DFT results

crystal, space group, case, theory, DOS within ~0.2 eV of E_F [states/eV per atom]
Pt2Pd5, C2/m, "(001) surface, 6.1 Å film", r2SCAN+SOC, 1.518